{"formula": "AgSn4", "sg": "P4/nbm", "case": "(101)-oriented surface, film 8.8 angstroms in thickness", "xc": "r2SCAN", "nearest-neighbor distance averaged over all atoms [angstrom]": 2.816, "slab thickness between the outermost nuclei [angstrom]": 6.922, "smallest interatomic separation [angstrom]": 2.763}